Na<sub>2</sub>PtO<sub>2</sub>(001)/CrN(100) interface; r²SCAN+rVV10; W<sub>sep</sub>: 1.01 J m-2; smallest cross-interface atomic separation: 2.14 Å; interfacial dipole energy: -2.18 eV
Mo<sub>2</sub>C deposited on Cd<sub>2</sub>SeTe(001); r²SCAN with HSE06 band edges (remark: this method failed a lab check: a barrier's change between two contacts on one III–V crystal; this method failed a lab check: a barrier's change between two nitrides or other such compounds on Si or Ge); n-type Schottky barrier height: 0.26 eV; p-type Schottky barrier height: 0.84 eV
Pm-3m HoHg(110) on I4/mmm TiAl3(112); r²SCAN+rVV10; W<sub>sep</sub>: 2.36 J m-2; smallest cross-interface atomic separation: 2.69 Å; Φ(HoHg) − Φ(TiAl<sub>3</sub>): -0.44 eV
interface of In<sub>0.625</sub>Al<sub>0.375</sub>As<sub>0.0625</sub>P<sub>0.9375</sub> with Zn<sub>0.875</sub>Mg<sub>0.125</sub>S<sub>0.0625</sub>Se<sub>0.9375</sub>, strained to In<sub>0.1875</sub>Al<sub>0.8125</sub>As (110); HSE06 + SOC; VBO (In<sub>0.625</sub>Al<sub>0.375</sub>As<sub>0.0625</sub>P<sub>0.9375</sub> − Zn<sub>0.875</sub>Mg<sub>0.125</sub>S<sub>0.0625</sub>Se<sub>0.9375</sub>): 0.449 eV; calculated bandgap of In<sub>0.625</sub>Al<sub>0.375</sub>As<sub>0.0625</sub>P<sub>0.9375</sub>: 2.170 eV; calculated bandgap of Zn<sub>0.875</sub>Mg<sub>0.125</sub>S<sub>0.0625</sub>Se<sub>0.9375</sub>: 2.312 eV